DFT results

Si40C44H60 model of a-SiC:H at 42 at% H, reaction Si-CH3 + H2O → Si-OH + CH4 of one molecule with one Si-CH3 bond, at one 1.89 Å bond picked for a low product, with the attacked Si bonded to 3 C and 1 Si, and the leaving C to 3 H and 1 Si at angles of 107°, 107° and 119° to the bond | r²SCAN on r²SCAN+rVV10 geometries (remark: the same calculation in r2SCAN+rVV10 missed its lab check on reaction energies; the glass is a bond-switching model) | overall reaction energy from the separated molecule and glass to the reacted glass and gaseous by-product (negative if exothermic) -1.44 eV
the gas-phase dissociative ionization e⁻ + SnMeCl → SnMe + Cl⁺ + 2 e⁻ | B2GP-PLYP-D3(BJ)//ωB97X-D3(BJ) (remark: not checked against measurements) | E_th (thermochemical, 0 K) 16.86 eV